First-principles data

Formula	Space group	Functional	Bader partial charge averaged over Ba sites [e]	Bader partial charge averaged over Ca sites [e]	Bader partial charge averaged over Rh sites [e]	Bader partial charge averaged over N sites [e]
ordered Ba₀.₅Ca₀.₅RhN	P4̄m2	r²SCAN	1.33	1.46	-0.11	-1.29